DFT results

We ran r2SCAN+rVV10 on perovskite CaTiO3 with 4 Ca replaced by Ba and 4 Ti by Zr in a supercell of 8 formula units (SG P1, 1 SQS cell, unstressed) (remark: not checked against measurements) and found that its average length of the bonds to calcium is 2.526 angstrom, its d_min of Ca bonds is 2.344 angstrom, its ECN of Ca is 7.4, its largest Ca displacement magnitude u_max from ideal positions is 0.62 angstrom, its average length of the bonds to barium is 2.812 angstrom and its d_min of Ba bonds is 2.614 angstrom.